Simulation summary

Crystal; Space group; Functional; Calculated band gap [eV]
rhombohedral BiSb3; R-3m; LDA; 0.00